BaAlInPo<sub>4</sub> (space group I222, orthorhombic) was studied in r2SCAN, where its D<sub>calc</sub> equals 6.653 g/cm^3, its ⟨d<sub>NN</sub>⟩ equals 2.907 Å, its unit-cell edge length a equals 7.115 Å, its cell parameter along the b axis equals 8.748 Å, its lattice constant c equals 8.942 Å and its average nearest-neighbor distance around Al (CN = 4) equals 2.744 Å.

MoW<sub>3</sub> (space group Fm-3m, cubic) was studied in r2SCAN, where its D<sub>calc</sub> equals 16.97 g/cm^3, its ⟨d<sub>NN</sub>⟩ equals 2.740 Å, its unit-cell edge length a equals 6.328 Å, its average nearest-neighbor distance around Mo (CN = 8) equals 2.740 Å and its average nearest-neighbor distance around W (CN = 8) equals 2.740 Å.